| formula | space group | system | theory | remark | result | experiment |
|---|---|---|---|---|---|---|
| LaGaB2O6 | R3 | - | PBE | doubtful | harmonic average of the effective mass of holes over crystal directions 3.888 m₀ | - |
| Sc2PbB2S7 | R32 | - | PBE | - | harmonic average of the effective mass of holes over crystal directions 1.415 m₀ | - |
| HfSiC2 | P3m1 | -1.5% (11-20) biaxial strain | optB88-vdW | doubtful | harmonic average of the effective mass of holes over crystal directions 0.932 m₀ | - |
| CdPbF4 | P4/mmm | [110] axis strained uniaxially by -1.5% | GLLB-SC | doubtful | harmonic average of the effective mass of holes over crystal directions 1.778 m₀ | - |
| ordered Mg0.25Zn0.75O | Cm | - | PBE+D3 | - | harmonic average of the effective mass of holes over crystal directions 0.642 m₀ | - |
| chalcopyrite ZnGeP2 | - | -1% (001) biaxial strain | r²SCAN | - | harmonic average of the effective mass of holes over crystal directions 0.215 m₀; elastic strain energy 2.022 meV atom⁻¹; average in-plane stress (tensile positive) -1.531 GPa | unstrained ZnGeP2 (chalcopyrite, I-42d): hole mass = 0.5 m_e |
| Cu3ScS3 | R-3 | - | LDA | - | harmonic average of the effective mass of holes over crystal directions 0.369 m₀ | - |
| ordered Al0.25Ga0.75N | P3m1 | -2.25% strain along [11-20], no Poisson relaxation | PBE | - | harmonic average of the effective mass of holes over crystal directions 0.534 m₀ | - |
| Al3SbAs2 | Imm2 | - | PBEsol | doubtful | harmonic average of the effective mass of holes over crystal directions 0.211 m₀ | - |
| Au4LaNaO8 | I-4 | - | PBE+D3 | - | harmonic average of the effective mass of holes over crystal directions 3.637 m₀ | - |
| BiAg2O3 | Pc | +2.25% [100]/[010] shear strain | PBEsol | doubtful: it relaxed to a cell whose proportions differ from the given one's by over 8% | harmonic average of the effective mass of holes over crystal directions 1.292 m₀; elastic strain energy 0.456 meV atom⁻¹; shearing stress (τ) 0.441 GPa | - |
| Sb2Se3 | Pnma | -0.75% uniaxial strain along [010] | GLLB-SC | - | harmonic average of the effective mass of holes over crystal directions 0.495 m₀ | - |
| AlGaIn2As4 | Pmm2 | -0.8% (100) biaxial strain | PBEsol | doubtful: the gap is so narrow that the bands may be inverted | harmonic average of the effective mass of holes over crystal directions 0.058 m₀ | - |
| ordered Ge0.25Si0.75 | P2/m | - | PBEsol | - | harmonic average of the effective mass of holes over crystal directions 0.190 m₀ | - |
| ScGaAl2N4 | P-42m | - | PBEsol | - | harmonic average of the effective mass of holes over crystal directions 2.646 m₀; shear modulus (VRH average) 76.94 GPa; polycrystalline Young's modulus (Hill) 202.0 GPa; elastic stiffness c11 238.0 GPa; elastic stiffness c12 147.7 GPa | - |
| SnZn2SiO6 | R3 | +0.8% (0001) biaxial strain | PBEsol | - | harmonic average of the effective mass of holes over crystal directions 2.268 m₀; elastic strain energy 1.568 meV atom⁻¹; average in-plane stress (tensile positive) 3.380 GPa | - |
| TiHfSr2O6 | P4/mmm | +1% strain along [100], no Poisson relaxation | PBE+U | doubtful | harmonic average of the effective mass of holes over crystal directions 1.243 m₀ | - |
| WCa3O6 | R-3 | - | rSCAN | doubtful | harmonic average of the effective mass of holes over crystal directions 4.033 m₀ | - |
| WS2 | - | two-dimensional (2D) nanosheet, biaxially strained in plane by +0.5% | GFN1-xTB (tight binding) | doubtful | harmonic average of the effective mass of holes over crystal directions 0.662 m₀ | - |
| Ti2ZrHfO8 | Pmmm | +2% (001) biaxial strain | r²SCAN | - | harmonic average of the effective mass of holes over crystal directions 2.247 m₀; elastic strain energy 16.16 meV atom⁻¹; average in-plane stress (tensile positive) 10.69 GPa | - |
| ordered MoSe0.5S1.5 | - | two-dimensional (2D) nanosheet, biaxially strained in plane by +0.8% | GFN1-xTB (tight binding) | - | harmonic average of the effective mass of holes over crystal directions 1.266 m₀; elastic strain energy 1.309 meV atom⁻¹; avg. in-plane σ2D (tension > 0) 0.819 N/m | - |
| Al4GaIn2P7 | Imm2 | under biaxial strain of +1% in the (001) plane, other dimensions fixed | PBE | - | harmonic average of the effective mass of holes over crystal directions 0.378 m₀; elastic strain energy 2.215 meV atom⁻¹; average in-plane stress (tensile positive) 1.609 GPa | - |
| Ag4OS | P-43m | - | rSCAN | - | harmonic average of the effective mass of holes over crystal directions 0.473 m₀ | - |
| BiAu2AsO8 | C2 | [100] axis strained uniaxially by +2% | PBE | doubtful | harmonic average of the effective mass of holes over crystal directions 4.149 m₀ | - |